Simulation summary

[r2SCAN shifted to the HSE06 gap+SOC] RbPo [Pbam, #55]: refractive index at 589 nm = 2.18
[r2SCAN shifted to the HSE06 gap] Mg3VN3 [Cmcm]: refractive index at 589 nm = 2.88
[r2SCAN shifted to the HSE06 gap] Li4MgReO6 [C2]: refractive index at 589 nm = 1.06, direct absorption coefficient at 589 nm = 20 per μm
[r2SCAN+rVV10 shifted to the HSE06 gap] AuCuRb2Br6 [I4/mmm, #139]: refractive index at 589 nm = 1.47
[r2SCAN+U shifted to the HSE06 gap] VMgO3 [P-1, #2]: n at 589 nm along the indicatrix axis 52° from the crystallographic c axis = 2.05, index of refraction at 25° to the b-axis for a wavelength of 589 nm = 2.15, real part of the refractive index at 589 nm with the electric field 23° off the a axis = 2.38
[r2SCAN shifted to the HSE06 gap] IrLi2Na2O4 [C2/m, #12]: refractive index at 589 nm = 1.55
[r2SCAN shifted to the HSE06 gap] Fr2CuF8 [I4/mmm]: ordinary refractive index at 589 nm = 1.71, c-axis refractive index at 589 nm = 2.01
[r2SCAN+U shifted to the HSE06 gap] V2Lu2O7 [P1, #1]: refractive index at 589 nm = 2.19
[r2SCAN+rVV10 shifted to the HSE06 gap] PuTl3Rb3Br8 [R-3m, #166]: ordinary refractive index at 589 nm = 1.83, c-axis refractive index at 589 nm = 1.92
[r2SCAN+rVV10 shifted to the HSE06 gap] Re2OCl8 [C2/m, #12]: refractive index at 589 nm = 2.19
[r2SCAN shifted to the HSE06 gap] OsLi6O6 [R-3, #148]: refractive index at 589 nm = 1.06
[r2SCAN+rVV10 shifted to the HSE06 gap] C30H18N4 [P-1, #2]: refractive index at 589 nm = 2.90